Compound, Symmetry, experiment, Method, E_form [eV atom⁻¹]
alpha-manganese oxyhydroxide, -, "MnO(OH) (monoclinic, P21/c): formation enthalpy -577 kJ/mol, or -1.5 eV/atom (298 K)", r2SCAN+U, -1.69
Mg5Zn3In3, "P1, no. 1", -, r²SCAN, -0.05
Ca2Ga3Al2, "C2/m, no. 12", -, r²SCAN, -0.40
NpCl4, I41/amd, "formation enthalpy -992 kJ/mol (tetragonal, 298 K)", r2SCAN+U, -2.05